Simulation summary

ZrNiPt7 (Fmm2); SevenNet-0 (machine-learned potential); speed of sound (shear waves, polycrystal) 1.521 km/s; θ$_{D}$ from elastic constants 204.9 K
KCNS (Pbcm); r2SCAN; computed smallest direct gap 4.533 eV
oxide argyrodite Li$_{6}$PO$_{5}$Br, neutral vacant O site (4-fold site), simulation box of 52 atoms; HSE06; computed maximum gap around the Fermi energy 5.927 eV; computed electronic gap between occupied and empty levels 5.927 eV
W3Se2Te4 (P-6m2), Br substituting for Se, 1 in 8; LDA (remark: doubtful); net μ$_{spin}$ per cell 0.001 μ_B; largest local magnetic moment (spin contribution) 0.000 μ_B
Rh$_{2}$Ca$_{2}$As (P$\bar{1}$); HSE06; density of states N(E) averaged over approximately E$_{F}$ ± 0.4 eV 0.204 states/eV per atom
RhPtGe2 (Pmn21), Ag substituting for Rh, 1 in 8; r²SCAN+rVV10 (remark: doubtful: it includes the strain energy of another functional's geometry); ΔE$_{sub}$ 1.92 eV
KNa4I5 (Immm); r2SCAN; electron effective mass m* 0.30 m_e
In$_{6}$Rh (P4/mmm), neutral vacant In site (site 1 of 3), simulation box of 28 atoms; PBEsol; density of states N(E) averaged over approximately E$_{F}$ ± 0.4 eV 0.463 states/eV per atom
AuPt$_{5}$Mg$_{2}$ (Pbam), neutral vacant Pt site (site 2 of 3), 32-atom simulation cell, with respect to the elemental phases; r²SCAN-L (remark: doubtful: it includes the strain energy of another functional's geometry); formation enthalpy 1.25 eV
ordered W$_{1.5}$Mo$_{0.5}$Cr(110) (P4/mmm), d$_{slab}$ = 8.6 Å; HSE12+SOC (remark: doubtful: it includes the strain energy of another functional's geometry); surface energy γ 3.83 J m⁻²
TiMoGe2Si2 (F222); r2SCAN; θ$_{D}$ from elastic constants 555.1 K
Sn$_{2}$Rh$_{3}$CoSc$_{2}$ (Fmmm); PBEsol; K$_{0}$ 167 GPa
GaV$_{2}$C MAX phase, Mn at the Ga position, 1 out of 8; r2SCAN; ΔE$_{sub}$ 0.76 eV
Al$_{4}$CdP$_{4}$Se (R3m), neutral vacant P site (site 2 of 4), simulation box of 40 atoms; r2SCAN (remark: doubtful: the moment doesn't fit the electron count, so bands are partly filled on this k-mesh); net μ$_{spin}$ per cell 0.778 μ_B; largest local magnetic moment (spin contribution) 0.076 μ_B
MoZnN$_{2}$(11$\bar{2}$0) (P6$_{3}$mc), d$_{slab}$ = 7.2 Å; r²SCAN+SOC; ionisation energy 3.99 eV
CuPt$_{7}$ (Fm$\bar{3}$m), Mg at the Cu position, 1 out of 4; r²SCAN+rVV10+SOC; density of states N(E) averaged over approximately E$_{F}$ ± 0.4 eV 1.021 states/eV per atom